Relaxed structures from a DFT study of these cases:
- C on O's site with added H near the interface of amorphous Al2O3 on amorphous In3GaZn2O8
- C on O's site near the interface of amorphous Al2O3 on amorphous In3GaZn2O8

They can include metastable forms and reference structures, such as a clean host or a free molecule. Learned potentials proposed many of the starting structures, and made any amorphous part.

A periodic cell (Al52CGa10HIn30O157Zn20, charge +4, net moment 1 μB), relaxed in r2SCAN:
271
Lattice="11 0 0 0 11 0 0 0 26.1985" pbc="T T T"
O 0.3 10.035 0.233
O 7.543 9.455 0.275
In 8.242 3.457 0.468
In 2.58 3.777 0.648
O 5.573 7.159 0.65
Zn 6.877 0.194 0.815
Zn 3.553 0.361 0.758
Ga 5.766 5.275 1.048
O 9.244 5.112 1.083
In 3.497 7.467 1.095
In 9.399 9.098 1.101
O 6.002 3.17 1.184
O 1.34 7.708 1.164
O 3.887 5.233 1.425
In 0.099 6.017 1.39
Zn 0.081 2.46 1.624
O 3.282 9.689 1.739
O 9.228 2.224 1.813
O 3.317 2.05 1.915
Zn 1.348 9.684 1.944
O 1.077 4.01 2.281
O 9.486 7.462 2.41
O 5.872 0.102 2.496
O 0.879 0.814 2.585
O 8.895 10.491 2.673
In 5.354 2.119 2.832
O 6.552 5.627 2.796
Zn 8.489 5.715 2.753
O 4.017 7.299 3.175
Zn 4.187 5.226 3.394
Ga 10.379 0.123 3.547
Ga 2.359 1.556 3.457
In 4.38 9.534 3.519
Zn 8.986 2.699 3.644
O 0.262 9.434 3.608
O 0.617 6.52 3.678
O 7.228 1.973 3.948
O 9.562 4.495 4.128
Ga 10.228 7.744 4.111
O 4.747 3.559 4.242
In 7.35 10.732 4.22
O 3.604 0.44 4.288
In 0.727 4.468 4.343
Zn 2.388 7.175 4.276
O 6.192 8.989 4.314
In 6.426 6.937 4.543
O 10.152 1.472 4.773
O 2.676 5.34 4.838
O 1.815 2.612 4.891
O 8.554 7.127 5.008
O 3.047 8.783 5.226
Zn 1.263 9.476 5.274
In 6.492 2.816 5.678
O 6.883 4.926 5.729
O 8.866 10.214 5.731
O 10.891 8.105 5.887
Zn 4.391 0.536 6.031
In 3.354 3.859 6.004
O 6.404 0.541 6.054
In 8.964 5.047 6.075
O 5.243 6.99 6.295
Zn 1.321 1.593 6.53
O 0.172 4.749 6.627
In 9.47 0.957 6.719
O 4.662 2.403 6.657
O 1.008 10.697 6.697
O 8.393 2.909 6.812
In 8.87 8.437 6.863
Zn 0.416 6.632 7.04
In 3.992 8.368 7.118
Zn 5.861 5.486 7.284
O 2.229 2.983 7.619
O 9.347 6.464 7.609
O 4.294 10.451 7.682
O 1.865 7.788 7.814
O 7.133 8.837 8.023
Ga 0.907 9.434 8.042
O 10.967 1.725 8.077
O 4.195 4.789 8.097
In 6.464 10.861 8.072
O 8.419 0.649 8.582
In 0.449 3.734 8.566
O 10.201 9.043 8.622
In 4.061 2.658 8.668
In 7.802 2.843 8.839
O 6.851 4.818 8.912
O 5.951 1.791 9.028
Zn 8.521 5.795 9.197
O 4.301 8.184 9.278
Zn 1.087 0.923 9.582
O 9.539 4.101 9.586
O 1.703 10.046 9.581
Zn 2.381 7.493 9.704
In 6.552 8.303 9.937
In 3.799 10.316 9.879
O 2.97 1.413 10.04
In 4.911 5.29 10.005
Ga 10.182 8.176 10.281
O 6.004 10.323 10.286
O 8.53 7.304 10.4
In 9.085 0.295 10.513
O 1.459 3.906 10.466
O 0.625 7.083 10.602
O 4.544 3.392 10.758
O 10.746 1.513 10.913
Zn 5.937 1.915 11.027
O 7.936 2.066 10.963
O 3.261 6.308 11.025
O 6.074 6.573 11.1
Ga 2.829 2.882 11.383
O 9.774 9.587 11.439
In 9.27 3.536 11.591
In 1.482 5.529 11.868
O 3.747 9.6 11.919
Zn 7.923 6.694 12.208
In 4.528 7.552 12.204
O 2.108 1.291 12.544
Zn 5.644 10.359 12.584
O 5.373 1.223 12.706
Ga 0.187 1.528 12.72
O 8.165 4.832 12.749
O 6.302 8.571 12.668
O 2.685 4.022 12.886
O 10.67 3.26 13.1
O 10.014 0.35 13.415
Ga 9.915 9.392 13.373
O 8.805 7.838 13.494
In 2.517 9.519 13.585
O 0.391 5.821 13.656
C 2.334 1.205 13.879
O 3.38 7.551 13.86
O 0.609 8.682 13.855
O 5.822 3.772 14.141
H 3.357 1.303 14.242
Ga 6.086 1.915 14.239
Zn 4.011 4.302 14.174
O 7.885 2.358 14.44
Al 7.623 4.211 14.351
Al 10.84 4.355 14.48
O 1.329 1.648 14.579
In 7.182 8.539 14.609
O 6.414 10.483 14.668
Al 0.63 7.153 14.796
O 9.274 9.768 15.18
In 9.127 0.882 15.312
O 9.311 4.448 15.37
O 7.225 5.684 15.378
O 3.064 9.368 15.624
O 4.057 5.66 15.7
Al 3.624 7.552 15.705
O 5.312 1.502 15.936
O 0.871 4.178 15.906
O 1.929 6.783 15.901
O 10.261 7.135 15.931
O 5.595 7.635 15.895
O 3.086 3.326 16.181
Al 8.777 6.151 16.22
Al 6.129 10.97 16.329
Al 1.338 2.443 16.385
Al 2.41 5.072 16.394
Al 5.71 5.783 16.36
O 10.427 2.108 16.509
Al 9.806 8.777 16.521
Al 1.982 10.253 16.617
O 8.139 7.998 16.741
O 7.791 0.274 16.887
O 2.101 0.939 16.893
Al 4.556 2.75 16.969
O 0.368 9.593 17.001
Al 9.493 3.494 17.211
O 5.659 4.122 17.198
O 5.473 9.717 17.378
Al 6.499 8.136 17.502
O 8.777 5.13 17.693
O 7.898 2.804 17.782
O 3.748 7.638 17.755
O 6.468 6.316 17.998
Al 7.123 4.401 18.175
O 2.298 5.218 18.178
O 2.631 10.091 18.301
Al 7.815 1.16 18.402
Al 4.127 9.223 18.403
O 4.169 1.96 18.48
O 1.387 2.593 18.552
Al 2.514 1.092 18.748
Al 0.813 9.541 18.796
Al 2.61 6.826 18.851
O 10.181 3.455 18.97
O 1.253 7.889 19.148
O 6.381 0.531 19.191
Al 1.104 4.305 19.195
O 6.751 8.48 19.248
O 9.292 0.85 19.331
O 10.095 9.065 19.253
Al 10.841 1.824 19.418
O 0.81 0.224 19.458
O 0.013 5.677 19.463
Al 7.138 6.754 19.729
O 7.409 4.673 19.904
Al 9.358 4.977 19.851
Al 10.589 7.37 19.914
Al 5.013 1.496 20.025
O 8.864 6.758 19.969
O 4.48 9.281 20.164
Al 6.312 9.931 20.34
Al 9.398 10.326 20.265
O 3.26 0.854 20.439
O 3.392 6.668 20.433
O 1.88 4.214 20.853
O 5.874 6.343 20.905
O 5.859 2.776 21.002
O 0.438 1.922 21.139
O 7.909 10.187 21.084
Al 4.767 7.706 21.292
Al 0.935 0.202 21.435
O 5.481 0.308 21.407
Al 6.076 4.584 21.364
O 1.998 9.762 21.469
Al 3.725 10.422 21.506
O 9.768 4.588 21.558
Al 2.917 5.459 21.624
O 0.04 7.423 21.622
O 10.384 10.413 21.687
O 6.119 8.74 21.962
Al 1.339 3.047 22.089
O 4.321 4.551 22.226
Al 6.468 1.615 22.347
Al 1.614 8.121 22.372
Al 0.014 5.724 22.482
O 3.55 8.197 22.552
O 8.132 2.25 22.698
O 1.798 6.256 22.72
Al 7.491 9.538 22.686
O 7.131 4.813 22.848
O 2.727 2.405 23.025
Al 8.774 4.065 22.955
O 0.98 0.435 23.338
O 0.557 4.008 23.29
O 3.897 10.848 23.312
Al 10.409 9.998 23.396
Al 4.111 3.38 23.543
O 8.945 8.889 23.469
O 6.945 0.048 23.561
O 5.543 2.346 23.715
O 9.74 5.849 23.732
O 0.703 8.806 23.849
Al 2.59 0.839 23.873
O 4.956 6.398 24.105
Al 4.094 7.871 24.2
Al 8.548 1.532 24.289
Al 6.514 5.734 24.251
Al 9.209 7.355 24.412
Al 5.342 10.769 24.362
O 9.816 0.307 24.556
O 9.297 3.332 24.607
O 7.513 7.1 24.84
O 5.338 9.061 24.816
Al 0.033 3.816 24.949
O 3.99 3.369 25.326
O 2.77 8.019 25.337
Al 0.464 0.58 25.401
O 2.272 0.568 25.542
Al 5.667 2.561 25.615
O 6.58 4.584 25.604
Al 0.979 8.378 25.616
O 7.444 1.746 25.685
O 10.236 7.717 25.804
Al 6.521 8.197 25.829
O 5.149 0.733 25.854
O 0.4 2.305 25.867
O 0.991 4.923 25.943

A periodic cell (Al52CGa10HIn30O157Zn20, net moment 1 μB), relaxed in r2SCAN:
271
Lattice="11 0 0 0 11 0 0 0 26.1985" pbc="T T T"
O 0.312 10.083 0.203
O 7.527 9.49 0.251
In 8.196 3.532 0.426
O 5.494 7.165 0.583
In 2.533 3.733 0.668
Zn 3.582 0.344 0.787
Zn 6.94 0.269 0.81
O 9.218 5.198 0.953
Ga 5.701 5.283 1.039
In 3.425 7.456 1.095
O 1.28 7.744 1.149
In 9.384 9.113 1.1
O 5.955 3.2 1.152
O 3.83 5.217 1.413
In 0.088 6.013 1.427
O 9.151 2.233 1.695
Zn 0.025 2.36 1.65
O 3.262 9.669 1.725
O 3.278 2.025 1.931
Zn 1.325 9.739 1.963
O 1.014 3.938 2.257
O 5.853 0.119 2.413
O 9.446 7.483 2.405
O 0.85 0.753 2.602
O 8.874 10.527 2.586
O 6.539 5.645 2.715
Zn 8.474 5.712 2.688
In 5.319 2.123 2.809
O 3.937 7.259 3.135
Zn 4.145 5.206 3.419
Ga 2.339 1.496 3.496
Zn 8.877 2.724 3.53
Ga 10.312 0.042 3.617
O 0.576 6.475 3.588
O 0.261 9.402 3.641
In 4.304 9.433 3.55
O 7.165 1.969 3.917
O 9.457 4.508 3.977
Ga 10.226 7.711 4.112
In 7.286 10.701 4.132
O 4.73 3.549 4.222
O 6.187 8.917 4.182
O 3.59 0.348 4.268
In 0.661 4.389 4.31
Zn 2.311 7.105 4.266
In 6.475 6.88 4.54
O 10.075 1.544 4.616
O 2.644 5.274 4.793
O 1.797 2.537 4.916
O 8.585 7.127 5.019
O 2.979 8.676 5.199
Zn 1.228 9.468 5.369
O 8.966 10.177 5.505
In 6.369 2.835 5.643
O 6.917 4.947 5.64
O 10.916 8.054 5.898
Zn 4.362 0.421 6.048
O 6.428 0.491 5.979
In 8.997 4.998 6.042
In 3.214 3.866 6.123
O 5.183 6.84 6.188
O 0.113 4.785 6.299
In 9.243 1.041 6.491
Zn 1.287 1.561 6.615
O 4.536 2.308 6.573
O 8.225 2.94 6.757
In 8.967 8.41 6.83
O 1.316 10.609 6.87
Zn 0.439 6.505 7.064
In 3.924 8.143 7.079
Zn 5.957 5.455 7.274
O 4.436 10.146 7.529
O 10.72 1.77 7.695
O 2.137 2.958 7.736
O 9.431 6.42 7.661
O 1.838 7.675 7.88
O 7.242 8.704 7.936
O 4.265 4.69 8.017
In 6.508 10.725 7.979
Ga 1.014 9.409 8.207
O 8.421 0.521 8.382
In 4.06 2.555 8.641
In 7.836 2.779 8.839
O 10.252 9.158 8.812
O 6.009 1.702 8.882
O 6.912 4.83 8.9
In 0.436 3.033 9.13
O 4.473 7.872 9.191
Zn 8.714 5.613 9.258
O 3.253 0.9 9.516
O 9.517 3.866 9.783
Zn 2.307 7.44 9.832
In 4.027 9.998 9.769
In 6.633 8.117 9.852
O 1.873 9.539 9.854
In 4.88 5.264 9.961
In 9.42 0.115 10.144
O 6.138 10.17 10.169
O 8.561 7.199 10.443
Ga 10.204 8.073 10.371
Zn 1.646 0.449 10.453
O 1.841 3.766 10.476
O 0.008 1.37 10.582
O 4.686 3.27 10.67
O 0.54 6.874 10.675
Zn 6.017 1.53 10.846
O 8.017 1.686 10.815
O 3.228 6.244 11.082
O 6.072 6.466 11.17
O 9.892 9.537 11.542
Ga 3.126 2.927 11.581
In 9.142 3.017 11.868
In 1.405 5.32 11.886
O 3.881 9.454 11.883
O 2.764 1.141 11.99
Zn 7.873 6.503 12.202
In 4.522 7.449 12.284
O 10.966 3.639 12.604
O 5.524 1.201 12.662
O 6.306 8.501 12.729
Zn 5.592 10.3 12.693
O 8.122 4.645 12.768
O 2.803 4.056 12.982
C 2.199 0.812 13.272
O 9.783 1.342 13.324
Ga 0.542 1.821 13.345
Ga 9.914 9.074 13.332
In 2.5 9.615 13.527
O 8.756 7.632 13.583
O 0.634 5.785 13.882
O 0.63 8.596 13.872
O 3.37 7.606 13.962
H 2.815 1.244 14.074
Ga 5.931 2.045 14.204
O 5.681 3.905 14.183
Al 10.869 4.28 14.286
Al 7.498 4.259 14.377
Zn 3.872 4.483 14.413
O 7.684 2.491 14.634
In 7.122 8.524 14.62
O 6.341 10.464 14.694
O 0.755 2.903 14.878
Al 0.703 7.17 14.913
O 9.448 9.984 14.921
In 9.112 1.11 15.308
O 9.43 4.509 15.295
O 7.245 5.736 15.43
O 2.993 9.423 15.664
Al 3.597 7.653 15.79
O 5.214 1.592 15.924
O 4.023 5.785 15.895
O 10.223 7.281 15.932
O 5.577 7.713 15.966
Al 8.909 6.082 16.095
O 1.897 6.865 16.136
Al 6.107 0.08 16.302
O 2.967 3.529 16.314
Al 5.716 5.893 16.441
Al 9.767 8.97 16.36
Al 1.171 2.632 16.594
Al 1.93 10.392 16.579
Al 2.337 5.203 16.705
O 8.085 8.393 16.664
O 7.781 0.391 16.845
O 2.009 1.086 16.774
O 10.339 2.048 16.837
Al 4.5 2.871 16.97
O 0.305 9.723 17.003
O 0.609 4.368 17.06
O 5.674 4.205 17.246
Al 9.719 3.663 17.334
O 5.456 9.863 17.408
Al 6.51 8.3 17.51
O 8.824 5.242 17.665
O 7.984 2.926 17.829
O 3.764 7.787 17.855
O 6.534 6.447 18.008
Al 7.195 4.476 18.159
O 2.603 10.269 18.275
Al 7.86 1.272 18.372
Al 4.102 9.393 18.414
O 4.153 2.021 18.46
O 2.498 5.345 18.455
O 1.395 2.596 18.704
Al 2.504 1.159 18.765
Al 0.747 9.643 18.783
Al 2.649 6.995 18.974
Al 1.029 4.421 19.063
O 6.416 0.643 19.193
O 10.173 3.548 19.16
O 1.266 8.034 19.203
O 6.764 8.596 19.266
O 10.077 9.145 19.32
O 9.268 0.925 19.395
O 0.768 0.269 19.534
Al 10.822 1.894 19.48
O 10.982 5.816 19.455
Al 7.138 6.858 19.729
O 7.422 4.778 19.903
Al 9.368 5.083 19.926
Al 5.024 1.581 20
Al 10.58 7.476 19.951
O 8.849 6.859 20.059
O 4.475 9.394 20.179
Al 6.314 10.038 20.335
Al 9.39 10.412 20.309
O 3.286 0.929 20.436
O 3.372 6.828 20.567
O 1.777 4.34 20.875
O 5.861 6.435 20.894
O 5.857 2.868 20.98
O 7.896 10.264 21.116
O 0.392 1.963 21.224
Al 6.072 4.673 21.337
O 5.495 0.402 21.405
Al 4.762 7.795 21.353
Al 0.897 0.261 21.496
O 1.994 9.863 21.522
Al 3.719 10.512 21.521
O 9.776 4.681 21.613
Al 2.874 5.524 21.637
O 0.063 7.487 21.655
O 10.355 10.468 21.752
O 6.106 8.82 21.989
Al 1.3 3.143 22.085
O 4.295 4.606 22.195
Al 6.457 1.706 22.33
Al 1.627 8.202 22.403
Al 0.033 5.795 22.529
O 3.546 8.347 22.598
O 8.118 2.322 22.691
Al 7.476 9.61 22.702
O 7.12 4.887 22.833
O 1.814 6.34 22.788
O 2.699 2.47 23
Al 8.765 4.145 22.976
O 0.563 4.085 23.334
O 3.907 10.956 23.314
O 0.975 0.489 23.415
Al 10.37 10.024 23.444
Al 4.083 3.443 23.519
O 8.908 8.926 23.482
O 6.94 0.114 23.572
O 5.524 2.426 23.688
O 9.723 5.909 23.759
Al 2.598 0.929 23.9
O 0.687 8.863 23.864
O 4.932 6.474 24.007
Al 6.47 5.79 24.234
Al 4.07 7.937 24.222
Al 8.531 1.582 24.276
Al 9.162 7.399 24.433
Al 5.339 10.828 24.369
O 9.784 0.354 24.566
O 9.291 3.379 24.596
O 7.466 7.142 24.844
O 5.314 9.122 24.829
Al 0.02 3.864 24.984
O 3.942 3.404 25.298
O 2.737 8.049 25.338
Al 0.482 0.621 25.375
O 2.298 0.645 25.569
O 7.41 1.809 25.644
Al 5.629 2.61 25.594
O 6.51 4.618 25.559
Al 0.95 8.429 25.63
O 5.13 0.794 25.836
O 10.198 7.794 25.787
Al 6.481 8.242 25.846
O 0.397 2.34 25.867
O 0.99 4.964 25.964

A periodic cell (Al52CGa10HIn30O157Zn20, net moment 1 μB), relaxed in r2SCAN:
271
Lattice="11 0 0 0 11 0 0 0 26.1985" pbc="T T T"
O 7.54 9.469 0.247
O 0.33 10.061 0.211
In 8.226 3.514 0.407
In 2.548 3.74 0.648
O 5.533 7.155 0.616
Zn 6.95 0.235 0.826
Zn 3.6 0.334 0.783
O 9.224 5.176 1.001
Ga 5.721 5.265 1.046
In 3.463 7.452 1.106
In 9.396 9.108 1.084
O 5.968 3.187 1.154
O 1.316 7.729 1.162
O 3.845 5.216 1.415
In 0.085 6.028 1.423
Zn 0.038 2.413 1.638
O 9.17 2.234 1.711
O 3.267 9.67 1.738
O 3.283 2.036 1.909
Zn 1.334 9.72 1.962
O 1.032 3.97 2.272
O 5.843 0.108 2.426
O 9.441 7.486 2.401
O 0.857 0.783 2.569
O 8.843 10.526 2.561
O 6.527 5.634 2.741
Zn 8.458 5.723 2.71
In 5.317 2.115 2.794
O 3.941 7.263 3.165
Zn 4.117 5.194 3.42
Ga 10.309 0.09 3.518
Ga 2.331 1.544 3.469
Zn 8.859 2.739 3.532
O 0.567 6.512 3.607
O 0.229 9.437 3.622
In 4.285 9.463 3.563
O 7.151 1.975 3.926
O 9.438 4.512 4.012
Ga 10.19 7.733 4.111
In 7.262 10.71 4.146
O 4.704 3.532 4.195
O 6.153 8.933 4.207
O 3.563 0.389 4.258
In 0.643 4.437 4.316
Zn 2.308 7.127 4.284
O 10.038 1.518 4.593
In 6.417 6.894 4.551
O 2.646 5.294 4.816
O 1.768 2.585 4.879
O 8.539 7.141 4.999
O 2.928 8.737 5.196
Zn 1.164 9.503 5.371
O 8.863 10.184 5.546
In 6.306 2.894 5.612
O 6.857 5.009 5.655
O 10.845 8.103 5.888
Zn 4.317 0.505 6.034
O 6.354 0.504 5.977
In 8.96 4.999 6.063
In 3.135 3.896 6.187
O 5.122 6.915 6.217
O 0.111 4.864 6.304
In 9.16 1.062 6.468
Zn 1.164 1.608 6.514
O 4.511 2.377 6.595
O 8.112 2.967 6.733
In 8.884 8.425 6.822
O 1.137 10.682 6.848
Zn 0.387 6.583 7.067
In 3.881 8.26 7.085
Zn 5.857 5.492 7.28
O 10.593 2.087 7.456
O 9.36 6.443 7.649
O 4.309 10.29 7.576
O 2.118 2.838 7.731
O 1.776 7.788 7.847
O 7.152 8.737 7.922
O 4.163 4.72 8.027
In 6.434 10.765 7.988
Ga 0.918 9.496 8.209
O 8.357 0.569 8.371
In 3.993 2.536 8.678
In 7.761 2.791 8.831
O 10.157 9.187 8.774
O 5.942 1.721 8.914
O 6.812 4.851 8.882
In 0.36 3.07 9.073
Zn 8.619 5.622 9.242
O 4.39 8.001 9.174
O 9.412 3.875 9.692
Zn 2.263 7.555 9.792
In 6.554 8.137 9.838
O 1.815 9.661 9.823
In 3.973 10.075 9.848
O 3.304 1.028 9.925
In 4.776 5.257 9.983
In 9.248 0.111 10.181
O 6.105 10.176 10.167
O 10.859 1.349 10.285
O 1.806 3.901 10.316
Ga 10.12 8.105 10.326
O 8.486 7.225 10.4
Zn 1.53 0.493 10.579
O 0.5 6.976 10.591
O 4.587 3.298 10.691
Zn 5.905 1.657 10.909
O 7.923 1.7 10.859
O 3.18 6.367 11.019
O 5.999 6.497 11.11
Ga 2.943 2.963 11.534
O 9.832 9.548 11.527
In 9.17 3.016 11.824
In 1.362 5.427 11.805
O 3.792 9.481 11.962
O 1.984 1.538 12.149
Zn 7.84 6.461 12.153
In 4.494 7.448 12.292
O 10.819 4.035 12.354
O 7.907 4.586 12.585
O 5.34 1.203 12.679
O 6.269 8.507 12.709
Zn 5.559 10.309 12.749
O 2.874 4.258 12.835
O 9.954 1.453 13.251
Ga 9.93 9.006 13.31
Ga 0.764 1.592 13.519
O 8.732 7.594 13.522
In 2.566 9.462 13.7
O 0.637 8.522 13.847
O 0.765 5.819 13.894
O 3.436 7.531 14.034
Al 10.884 4.341 14.068
Ga 5.875 2.054 14.191
O 5.651 3.9 14.233
Al 7.503 4.248 14.271
C 1.914 0.348 14.443
Zn 3.838 4.524 14.37
H 2.816 0.965 14.544
O 7.674 2.446 14.469
In 7.116 8.48 14.606
O 0.878 3.051 14.682
O 6.342 10.434 14.669
O 9.451 9.979 14.843
O 9.394 4.557 14.969
Al 0.73 7.146 14.966
In 9.107 1.104 15.186
O 7.25 5.726 15.357
O 5.226 1.557 15.919
O 4.05 5.739 15.946
O 10.198 7.274 15.899
Al 3.645 7.579 15.897
O 3.101 9.293 15.877
Al 8.953 5.987 15.954
O 5.61 7.668 15.983
O 1.907 6.816 16.205
Al 6.135 0.048 16.285
O 2.993 3.494 16.267
Al 9.767 8.988 16.32
Al 1.183 2.646 16.394
Al 5.768 5.844 16.424
Al 1.925 10.465 16.424
O 10.368 2.082 16.628
O 8.074 8.488 16.629
Al 2.364 5.152 16.731
O 7.812 0.401 16.788
O 1.973 1.153 16.928
Al 4.532 2.856 16.957
O 0.312 9.728 16.952
O 0.649 4.274 17.095
O 5.736 4.163 17.235
Al 9.778 3.563 17.425
O 5.495 9.845 17.414
O 8.882 5.142 17.514
Al 6.539 8.277 17.508
O 8.038 2.871 17.847
O 3.857 7.708 17.921
O 6.63 6.4 17.982
Al 7.265 4.443 18.126
Al 4.077 9.38 18.345
O 2.587 10.275 18.253
Al 7.9 1.214 18.352
O 4.188 2.028 18.46
O 2.543 5.284 18.482
Al 0.806 9.623 18.719
Al 2.522 1.165 18.77
O 1.424 2.574 18.939
Al 2.692 6.944 18.992
Al 1.093 4.362 19.112
O 6.455 0.61 19.181
O 10.17 3.484 19.214
O 1.313 8 19.173
O 6.815 8.552 19.262
O 10.129 9.093 19.29
O 9.315 0.878 19.373
O 0.016 5.751 19.451
O 0.764 0.205 19.607
Al 10.865 1.856 19.599
Al 7.194 6.818 19.708
O 7.487 4.747 19.883
Al 10.644 7.434 19.923
Al 5.06 1.555 19.98
Al 9.415 5.039 19.983
O 8.905 6.813 20.059
O 4.508 9.371 20.148
Al 6.354 10.007 20.301
Al 9.454 10.355 20.286
O 3.339 0.898 20.43
O 3.392 6.792 20.596
O 5.899 6.403 20.872
O 5.89 2.849 20.974
O 1.79 4.346 20.952
O 7.944 10.224 21.087
O 0.382 1.901 21.341
Al 6.107 4.65 21.326
Al 4.799 7.78 21.314
O 5.548 0.377 21.401
Al 0.917 0.191 21.512
Al 3.769 10.488 21.502
O 0.14 7.423 21.634
O 2.048 9.832 21.565
O 9.82 4.636 21.657
Al 2.912 5.511 21.695
O 10.377 10.395 21.768
O 6.142 8.794 21.98
Al 1.335 3.104 22.118
O 4.335 4.577 22.222
Al 6.481 1.69 22.31
Al 1.675 8.163 22.413
Al 0.095 5.757 22.555
O 3.599 8.3 22.598
O 8.141 2.289 22.697
Al 7.523 9.579 22.674
O 7.154 4.859 22.833
O 1.866 6.322 22.861
O 2.73 2.409 23.017
Al 8.786 4.087 22.988
O 3.954 10.919 23.313
O 0.617 4.056 23.367
O 0.989 0.409 23.462
Al 4.111 3.394 23.523
O 8.936 8.892 23.496
Al 10.406 9.989 23.464
O 7.005 0.086 23.584
O 5.557 2.384 23.694
O 9.79 5.884 23.791
Al 2.624 0.86 23.902
O 0.705 8.802 23.875
O 4.961 6.436 24.071
Al 6.506 5.757 24.238
Al 4.105 7.907 24.223
Al 8.505 1.492 24.27
Al 9.203 7.369 24.442
Al 5.385 10.798 24.365
O 9.797 0.317 24.589
O 9.305 3.352 24.611
O 5.35 9.093 24.827
O 7.508 7.102 24.858
Al 0.028 3.854 24.991
O 3.974 3.382 25.303
Al 0.502 0.606 25.378
O 2.779 8.048 25.355
O 2.321 0.624 25.579
Al 5.652 2.579 25.601
O 6.548 4.594 25.572
Al 0.984 8.401 25.635
O 7.427 1.777 25.664
O 5.158 0.76 25.84
O 10.227 7.762 25.814
Al 6.511 8.208 25.839
O 0.425 2.331 25.874
O 0.991 4.958 25.979
